{"compound": "monoclinic ZrO2(-111) hydroxylated to 4.5 bridged OH groups/nm²", "system": "O atom (bonded to C and Si, and to Zr of the surface; one of 3 alike) of intact adsorbed Si(OEt)4, coverage 0.75 × 10¹⁴ cm⁻²", "method": "PBEsol ΔSCF on r2SCAN+rVV10 geometries", "remark": "not checked against measurements; a bond of the surface opens", "O 1s CLS (ref. O bonded to C and Si in Si(OEt)4 gas) [eV]": -0.46}